gas-phase dissociative ionization e⁻ + GaCpCl2 → GaCl2⁺ + Cp + 2 e⁻
functional: CCSD(T)//ωB97X-D3(BJ)
remark: not checked against measurements
thermochemical threshold energy at 0 K: 10.85 eV

reaction RhCp(CO)2(g) + 1/2 CH3OH(g) → Rh(s) + CpH(g) + 1/2 HCHO(g) + 2 CO(g)
functional: ωB97M-V with measured sublimation enthalpies
remark: this method missed its lab check
reaction enthalpy at 298 K: 0.76 eV

hydroxylated wurtzite ZnO(0001), with 5.6 bridging OH per nm², surface O atom (bonded to H and 2 Zn; accepting an H bond from O; 0.2 Å above the adsorbate-free surface's top heavy atom; one of 2 alike) beside reacted GaEt3 (split into C4H10Ga (on O) and C2H5 (on Zn)), coverage 0.92 per nm²
functional: r2SCAN+rVV10
remark: the slab has an unscreened polarization field; other products may be lower
bond length O-H: 0.96 Å
shortest bond length O-Zn: 2.05 Å
longest bond length O-Zn: 2.06 Å
hydrogen-bond length from H to its acceptor (accepted from O): 2.22 Å

wurtzite AlN(0001) capacitor with short-circuited Pt(111) electrodes, 8 cation planes thick, fcc Pt strained to fit the film, single domain, with 1/3 O added for each outermost cation at its top interface, at the top electrode
functional: PBEsol with a finer k-mesh on r2SCAN+rVV10 geometries
remark: the same calculation in r2SCAN+rVV10 missed its lab check; an electrode reconstructed; an interface reacted; includes any change in the interface's bonding
change in the electron barrier on polarization switching (pointing away from the electrode minus toward it): 1.09 eV

a-Zn<sub>2</sub>SiO<sub>4</sub>, reaction Si-O + CH3OH → Si-OCH3 + H-O of one molecule with one Si-O bond, at one 1.62 Å bond picked as typical, with the attacked Si bonded to 4 O, and the leaving O to 1 Si and 2 Zn at angles of 120° and 141° to the bond, in the product
functional: r2SCAN+rVV10
remark: a learned potential made the glass; other bonds change too
Bader charge of the attacked Si: 3.23 e
Bader charge of the leaving O: -1.30 e
Bader charge of the molecule's O: -1.38 e
Bader charge of the transferred H: 0.64 e

amorphous In-Ga-Zn oxide (In:Ga:Zn = 2:3:1), Ga atom (bonded to 5 O; 2.54 Å from the defect) at an O vacancy holding one H (charge +1; as H on metal; the missing O was bonded to 2 In and 2 Ga; nearest metals Ga at 1.9 Å, In at 2.3 Å, Ga at 2.5 Å, In at 2.8 Å and Ga at 3.6 Å)
functional: LAK on r2SCAN geometries
remark: such values missed their lab check; a learned potential made the glass
quadrupole coupling C_Q of ⁷¹Ga: 24.0 MHz

monoclinic (P21/c) Hf0.5Zr0.5O2 with Mg on 6.25% of the cation sites and Nb on 12.5% of the cation sites, stress-free, one quasi-random Hf13Zr13Nb4Mg2O64 cell
functional: DFT (PBEsol)
remark: not checked against measurements
shortest edge of the pseudocubic cell: 5.085 Å
middle edge of the pseudocubic cell: 5.166 Å
longest edge of the pseudocubic cell: 5.266 Å

monoclinic ZrO<sub>2</sub>, Ti substituting for Zr adjacent to interstitial O, charge +1, spin 1/2, about C1 symmetry, nucleus: Zr with 8 O at 2.05 to 2.78 Å, 2.78 Å from the atom with the most spin
functional: DD-PBE0 on HSE06 geometries
quadrupole coupling eQVzz/h of ⁹¹Zr: -39.5 MHz
net spin on the atom (in its Voronoi cell): -0.004 electrons

a-HfO<sub>2</sub>/1L-WSe<sub>2</sub> heterostructure, Se vacancy with added 2 F (charge 0; 1.3 Å into the monolayer WSe2 from the interface; nearest its centre are F at 1.0 Å, F at 1.4 Å and W at 2.6 Å) in a stack
functional: PBEsol on HSE06+D3(BJ) geometries
remark: atoms' shifts narrowly missed their lab check; one small model of the interface
initial-state Hf 4f binding-energy shift caused by the defect (one atom 5.3 Å from the defect's centre): -0.22 eV

polar orthorhombic (Pca21) ZrO<sub>2</sub> with Al on 6.25% of the cation sites and H on 3.12% of the anion sites, stress-free, one quasi-random Zr30Al2O62H2 cell
functional: DFT-LDA
remark: not checked against measurements
lattice constant a: 5.207 Å
lattice constant b: 4.990 Å
lattice constant c: 4.993 Å

non-defective Al–O bond near the amorphous Al<sub>2</sub>O<sub>3</sub>/1L-WSe<sub>2</sub> interface, 1.8 Å into the amorphous Al2O3 from interface 1, total charge 0, reaction: among the atoms of Al-O + HF, a step that breaks Al-O and O-H and forms Al-F and O-H
functional: RPBE
remark: one path at one site in one model; a more direct path may be much lower; may include a change elsewhere in the stack; the top is that of the reactants' approach, before the bond breaks; not checked against measurements
forward barrier: 0.59 eV
reverse barrier: 0.01 eV

Ru(10-10) at a terrace loading of 1.1 Cl/nm², etch step *RuO2 + *Cl → RuO2Cl(g) (the Ru is an adatom, and takes Cl from the terrace), 0.92 nm² cell
functional: r2SCAN+rVV10
remark: its electronic state is in doubt; r2SCAN+rVV10's magnetism here may be an artefact
Bader charge of the reacting Cl atom at the transition state: -0.50 e